DFT results

[rVV10] W6B3C in Amm2, orthorhombic: volume = 12 Å³ per atom
[PBEsol] NbTa2HfC4 in Pmmm, orthorhombic: elastic Debye temperature = 625.5 K